First-principles data

| Formula | Symmetry | Method | Remark | Magnetic moment [μ_B/atom] |
|---|---|---|---|---|
| Zr36Ni11N12Po | Pm | r²SCAN | - | 0.00 |
| CaMgTe₂ | No. 227 | r²SCAN+rVV10 | - | 0.00 |
| YZr2VO8 | I-4 | r²SCAN | - | 0.00 |
| double perovskite La₂MgPtO₆ | - | r²SCAN | - | 0.00 |
| MgRh2Bi | P4/nmm | PBEsol | - | 0.00 |
| Ti₃WC₄ | No. 65 | r²SCAN | - | 0.00 |
| Cs₂Ge₂SiO₇ | No. 31 | r²SCAN+rVV10 | - | 0.00 |
| Zn3BeS4 | R3m | r²SCAN | - | 0.00 |
| SrPb₂TeSe₂ | No. 164 | r²SCAN+rVV10 | - | 0.00 |
| Zn₂NiO₄ | No. 65 | r²SCAN | - | 0.11 |
| Cu2MgGeO4 | Pc | r²SCAN | - | 0.00 |
| Li2PtAl | F-43m | r²SCAN | - | 0.00 |
| Cd₄MnTeSe₄ | No. 82 | r²SCAN+rVV10 | the magnetic order is undecided | 0.50 |
| ZnPd₃F₈ | No. 65 | r²SCAN+rVV10 | - | 0.00 |
| TiPdSi | No. 62 | r²SCAN | - | 0.00 |
| Ba2CuMgO2TeF | P4/nmm | HSE06+D3 | - | 0.00 |
| Sc₂WO₆ | No. 19 | r²SCAN | - | 0.00 |
| Mn₂₀Co₅₉ | No. 82 | r²SCAN | - | 2.28 |
| Mg₃₂CrV₇O₄₀ | No. 10 | r²SCANh | the magnetic order is undecided | 0.01 |
| CaMgO2 | Pmmn | r²SCAN | - | 0.00 |
| CsKBa5Nb8O26 | P4/mmm | r²SCAN | - | 0.00 |
| CuNiTe | No. 129 | r²SCAN | - | 0.00 |
| Al₃As₅O₁₂ | No. 146 | HSE06 | - | 0.00 |
| LiTiW3Si8N16 | P63/mmc | r²SCAN | - | 0.00 |
| BaLa₃SbTe₃ | No. 123 | r²SCAN+rVV10 | - | 0.00 |
| BaAl₂Sb₂ | No. 194 | r²SCAN+rVV10 | - | 0.00 |
| CaOsSi₂ | No. 63 | r²SCAN | - | 0.00 |
| ZrTaC | No. 216 | r²SCAN | - | 0.00 |
| MgAl₂Se₄ | No. 166 | r²SCAN+rVV10 | - | 0.00 |
| Hf₃CN | No. 160 | r²SCAN | - | 0.00 |
| ordered Cs₀.₅Rb₀.₅SnI₃ | No. 31 | r²SCAN+rVV10 | - | 0.00 |
| Sr₃MgCdAs₂Se₂ | No. 10 | r²SCAN+rVV10 | - | 0.00 |